The point defect N(O) (2-fold site) in Al2SrGe2O8 (space group P-3) (1 of 24 replaced) was studied in DD-PBE0 (remark: doubtful: the run may have ended in a false, metastable or unconverged electronic or spin state), where its computed width of the largest electronic gap close to E_F equals 3.409 eV, its computed HOMO-LUMO gap equals 0.000 eV and its maximum local spin moment equals 0.721 Bohr magnetons.
TlScK2Cl6 (space group R3) was studied in r²SCAN+rVV10, where its computed width of the largest electronic gap close to E_F equals 3.737 eV and its computed HOMO-LUMO gap equals 3.737 eV.
Within DD-RSH-CAM, Mo substituting for V in Ag3VSe4 (space group Pmn21) (1 in 4) (remark: doubtful) is found to have a computed width of the largest electronic gap close to E_F of 0.602 eV.
Within evGW@r²SCAN, a neutral O interstitial in InGa2P3 (space group P2) (24-atom cell) is found to have a computed width of the largest electronic gap close to E_F of 2.013 eV and a computed HOMO-LUMO gap of 2.013 eV.
A neutral Se-on-Zr antisite (next to 1 S, 4 Se and 1 Te) in a sheet of Zr3S2Se3Te (27-atom cell) was studied in r²SCAN, where its computed width of the largest electronic gap close to E_F equals 0.547 eV and its computed HOMO-LUMO gap equals 0.547 eV.
Within DFT-LDA, the neutral point defect V(Zn) (site 2 of 2) in Zn2Sn3MgO6 (space group Cm) (24-atom supercell) is found to have a computed width of the largest electronic gap close to E_F of 1.954 eV and a computed HOMO-LUMO gap of 0.000 eV.
Within DFT-LDA, Ta4Ba5O15 (space group P-3m1) is found to have a computed width of the largest electronic gap close to E_F of 3.086 eV and a computed HOMO-LUMO gap of 3.086 eV. Experimentally, it has a band gap of 4.06 eV (undoped).
Sb substituting for S in CsIrS2 (space group P63/mmc) (1 in 16) was studied in r²SCANh (remark: doubtful: the cells may be in different spin or electronic states, so their differences needn't come from the stated change), where its computed width of the largest electronic gap close to E_F equals 1.306 eV, its computed HOMO-LUMO gap equals 0.000 eV, its total spin magnetic moment of the cell equals 0.500 Bohr magnetons and its maximum local spin moment equals 0.099 Bohr magnetons.